BaCaTi2O6 (P4/mmm), +3.6% shear strain between [110] and [001] by rigid-ion Morse (force field) => ΔE vs. the undeformed cell 5.848 meV per atom, shearing stress (τ) 4.288 GPa
ordered Mg0.5Zn0.5SnO3 (#6), uniaxial strain ε = +0.5% along [010] by PET-OMAD-S (machine-learned potential) => ΔE vs. the undeformed cell 0.076 meV per atom, stress along the uniaxial loading direction (positive for tension) 0.394 GPa
tetragonal PbTiO3 (P4mm), -3% biaxial strain in the (001) plane by LDA => ΔE vs. the undeformed cell 9.918 meV per atom, avg. in-plane stress (+ = tension) -3.739 GPa
Cd5Hg3S7Se (R3m), +4.5% uniaxial strain along [0001] by PET-OMat-S (machine-learned potential) => ΔE vs. the undeformed cell 10.83 meV per atom, stress along the uniaxial loading direction (positive for tension) 2.922 GPa
Ga5AlN6 (#8), under biaxial strain of -3% in the (001) plane by PET-OMAD-S+D3(BJ) (machine-learned potential) => ΔE vs. the undeformed cell 22.69 meV per atom, avg. in-plane stress (+ = tension) -11.43 GPa
HfSnC2 (#8), strained +4.5% in shear between [010] and [001] by PBE => ΔE vs. the undeformed cell 7.058 meV per atom, shearing stress (τ) 3.092 GPa
Ti5Ge3 (P63/mcm), -3% biaxial strain in the (11-20) plane by PBEsol (remark: doubtful) => ΔE vs. the undeformed cell 27.98 meV per atom
B1 AlN, (001) biaxial strain, ε_∥ = -3%, ε_⊥ = 0 by PBEsol => ΔE vs. the undeformed cell 32.37 meV per atom, avg. in-plane stress (+ = tension) -22.93 GPa
ZnO, uniaxial ε_[11-20] = +2%, ε_⊥ = 0 by PET-MAD-S 1.6 (machine-learned potential) => ΔE vs. the undeformed cell 2.879 meV per atom, stress along the uniaxial loading direction (positive for tension) 3.979 GPa
RbK2Mn2F7 (I4/mmm), +1% biaxial strain in the (001) plane by MACE-MPA-0 (machine-learned potential) (remark: not the ground state) => ΔE vs. the undeformed cell 0.894 meV per atom, avg. in-plane stress (+ = tension) 0.823 GPa
Ba2CaTi3O9 (#38), under biaxial strain of -0.75% in the (001) plane by rigid-ion Morse (force field) (remark: doubtful) => ΔE vs. the undeformed cell 1.525 meV per atom, avg. in-plane stress (+ = tension) -2.668 GPa
CoNi2Si6 (#71), (001) biaxial strain, ε_∥ = +1.5%, ε_⊥ = 0 by RPBE (remark: doubtful: it includes the strain energy of another functional's geometry) => ΔE vs. the undeformed cell -12.92 meV per atom